[r²SCAN molecular dynamics] Si(100)-(2×1), with one H on each dimer atom, after adding 5.1 HF per nm², one impact of a neutral 25 eV Ar atom, incident along the normal, aimed at a point 0.1 Å from the highest Si atom, on a line that passes 1.17 Å from H 1.0 Å above the top and 1.29 Å from H 0.5 Å above the top, slab at 0 K, depths below the host's highest atom, negative above it (remark: one trajectory, not a mean): kinetic energy of the projectile (at 60.7 fs) = 0.39 eV, kinetic energy of the projectile (at 100.8 fs) = 0.38 eV, kinetic energy of the projectile (at 181.4 fs) = 0.17 eV, kinetic energy of the projectile (at 262.3 fs) = 0.19 eV, kinetic energy of the projectile (at 302.6 fs) = 0.27 eV, kinetic energy of the projectile (at 384 fs) = 0.36 eV
[HSE06 hybrid DFT] C occupying one Si site near the interface between (11̄00)-oriented 4H-SiC and its SiO₂ overlayer, 0.3 Å into the 4H-SiC from interface 2, at a site bonded to 3 C + 1 O (remark: one site in one model; one charge is only metastable; this method missed its lab check; includes rebonding): vertical level above valence band of 4H-SiC (charge -1 to 0) = 1.76 eV, relaxation energy after the vertical transition (charge -1 to 0) = 1.83 eV, mass-weighted displacement ΔQ between the charge states (0/-1) = 6.8 amu^½ Å
[r2SCAN meta-GGA] cubic HfN (space group Fm3̄m), isolated 2.93 nm thick (100) slab, 13 atomic layers, 300 K, current along [001] (remark: not checked against measurements): ballistic conductance per width (Fermi level shifted by -0.2 eV) = 33.8 G₀/nm, ballistic conductance per width (Fermi level shifted by -0.1 eV) = 34.9 G₀/nm, ballistic conductance per width (Fermi level shifted by +0.1 eV) = 35.3 G₀/nm, ballistic conductance per width (Fermi level shifted by +0.2 eV) = 36.1 G₀/nm
[r²SCAN with semicore states] amorphous In-Ga-Zn oxide (In:Ga:Zn = 1:3:6), O atom (bonded to 2 Ga and 1 Zn at 1.81 to 1.98 Å), defect-free, quenched sample 8 (remark: such values missed their lab check; a learned potential made the glass): quadrupole coupling C_Q of ¹⁷O = 4.94 MHz
[r²SCAN+rVV10] O vacancy with 2 N in place of 2 O beside it near the interface of amorphous HfO2 on monolayer MoS2, 1.1 Å into the amorphous HfO2 from interface 1 (remark: one site in one model; a metastable level in HSE06; includes a wider rearrangement of the stack; the same calculation in HSE06 missed its lab check): transition level above valence band of monolayer MoS2 (+1/0) = 0.59 eV
[LAK on r²SCAN geometries] amorphous ternary oxide containing indium and zinc in a mole ratio of 1 to 1, O atom (bonded to 2 In and 2 Zn; 2.89 Å from the defect) at interstitial H (charge -1; as a hydroxyl; nearest metals In at 2.6 Å, Zn at 2.6 Å, In at 2.6 Å, In at 2.9 Å and Zn at 2.9 Å) (remark: such values missed their lab check; a learned potential made the glass; metals trap two of the electrons, and in HSE06 such forms are almost never as stable as charge +1; includes a lasting rearrangement of the glass): quadrupole coupling C_Q of ¹⁷O = -2.05 MHz
[ωB97M-V//r²SCAN+rVV10] α-AlF₃(011̄2) with an added AlF₃ monomer, reaction Al(CF3COO)2* + F* → AlF(CF3COO)2(g) at the added Al atom (originally bonded to 5 F), 1.92 nm² cell (remark: not checked against measurements): desorption energy of the etch product = 4.39 eV
[RPBE//rev-vdW-DF2] reaction Ru(tmm)(CO)3* → Ru(tmm)(CO)2* + CO* on Ru(10-15) precovered with 11.8 H per nm², 1.69 nm² cell, tmm: trimethylenemethane (remark: the clean surface's value is doubtful; the top lies below the separated reactants or products): energy of the transition state less that on the clean surface, both relative to the gas = 1.57 eV